First-principles data

We ran r²SCAN ΔSCF on r²SCAN+rVV10 geometries on an N atom (in H4NSi; bonded to 2 H and Si; accepting an H bond from N) of the adsorbed product of the step N-SiH2I* + NH3 → N-SiH2(NH2)* + HI (earlier: SiH2I2 binds at N-H and loses I as HI) on β-Si3N4(0001) (6.0 NH2/nm², 6.0 NH/nm²) (adsorbed at a surface density of 0.67 × 10¹⁴ per cm²) (remark: its lab check passed, but had no case like this; the product may have lower forms) and found that its N 1s XPS peak position on a binding-energy scale zeroed at the adsorbate-free surface's vacuum level and calibrated with one measured line is 403.24 eV, its N 1s core-level shift with respect to the substrate line is 2.82 eV, its initial-state term of ΔEB(N 1s) relative to the substrate line is 1.44 eV and its final-state term of ΔEB(N 1s) relative to the substrate peak is 1.38 eV.
When an N atom (in C12H16HfN; bonded to 2 H and Hf; accepting 2 H bonds from O) of the adsorbed product of the step O-Hf(MeCp)2(OMe)* + NH3 → O-Hf(MeCp)2(NH2)* + MeOH (earlier: Hf(MeCp)2Me(OMe) binds at O-H and loses Me as CH4) on α-cristobalite SiO2(101) with 4.9 single silanols per nm² (coverage 0.61 per nm²) is calculated with PBEsol ΔSCF on r²SCAN+rVV10 geometries (remark: its lab check passed, but had no case like this; the product may have lower forms), the N 1s XPS peak position on a binding-energy scale zeroed at the adsorbate-free surface's vacuum level and calibrated with one measured line is 403.52 eV.